{"compound": "orthorhombic Al1 N3 Sc2", "space_group": "Imm2", "method": "DFT (PBEsol)", "calculated lowest direct bandgap [eV]": 2.457}